formula  symmetry  system  functional  remark  ρ_res [micro-ohm cm]  ρ_res/c (c = defect concentration) [μΩ cm per % of sites]
Ta  Im-3m, cubic  Mg randomly substituted for Ta, 3.0 defects per 100 lattice sites, static lattice, directionally averaged  PBEsol + Kubo-Greenwood  -  15.9  5.3
RuAl  Pm-3m, cubic  Ag randomly substituted for Ru, 6% of Ru sites, equivalent to 2.8 per 100 total lattice sites, no thermal vibrations, isotropic average  r2SCAN + Kubo-Greenwood on PBEsol geometries  -  11.1  3.9
W  Im-3m, cubic  Ga randomly substituted for W, 3.0 defects per 100 lattice sites, static lattice, directionally averaged  r2SCAN + Kubo-Greenwood on PBEsol geometries  spin-orbit coupling, which is left out, would probably raise it  27.9  9.3